Within TASK, (V_N + H) near the interface of GaN(0001) with overlying Al2O3 (4.1 Å from the Al2O3/Ga-face GaN(0001) interface (interface 1), on the GaN side) (remark: one site in one model; a metastable level in HSE06; the same calculation in HSE06 missed its lab check) is found to have a transition level above valence band of GaN (+1/0) of 1.45 eV.
Within LC-ωPBE-D3(BJ)/SMD//B3LYP-D4, Si-O scission by H3PO4(aq) in SiF3-OGa(OH)2(H2O) (Ga silicate cluster) (with 3 extra explicit water molecules and 1 M etchant, via an associative route) (remark: this method missed its lab check; includes the metal's uptake of water; the metal may hold too few waters; forms with a further bridge, which can be much lower, were left out) is found to have a Gibbs energy of the reactant complex relative to the separated reactants (25 °C) of -17.7 kJ/mol, a Gibbs energy of the first transition state relative to the separated reactants (Si-O forms, 25 °C) of 6.2 kJ/mol, a Gibbs energy of the first intermediate relative to the separated reactants (adduct, 25 °C) of -11.9 kJ/mol, a Gibbs energy of the second transition state relative to the separated reactants (2 H transfers, 25 °C) of 7.6 kJ/mol, a Gibbs energy of the second intermediate relative to the separated reactants (adduct, 25 °C) of -8.0 kJ/mol and a Gibbs energy of the third transition state relative to the separated reactants (Si-O forms, 25 °C) of 7.2 kJ/mol.
Within r²SCAN+rVV10, the band of the Hf-Cl stretch of Cl bonded to Hf (2 modes per cell) at the reacting site after the step O-HfCl3* + H2O → O-HfCl2(OH)* + HCl (earlier: HfCl4 binds at O-H and loses Cl as HCl) on hydroxylated (-111)-oriented monoclinic HfO2 surface with 2.3 × 10¹⁴ terminal and 2.3 × 10¹⁴ bridging OH per cm² (simulation cell of 1.3 nm²) (remark: such values missed their lab check in r2SCAN+rVV10; the product may have lower forms; less sure, as it couples to atoms that were held) is found to have a harmonic wavenumber of the band's lowest mode of 357 cm-1 and a harmonic wavenumber of the band's highest mode of 377 cm-1.
Within r²SCAN+rVV10, layered hexagonal AlN alloyed with Mg and Si (16.7% and 16.7% of the cation sublattice, respectively), flat layers imposed (Al32Mg8Si8N48 SQS supercell, one configuration, coherent with wurtzite (0001) at +3% biaxial strain) is found to have an effective coordination number of Al of 4.1, a mean bond length of Al of 1.895 Å, an effective coordination number of Mg of 4.6, a mean bond length of Mg of 2.021 Å, an effective coordination number of Si of 3.8 and a mean bond length of Si of 1.777 Å.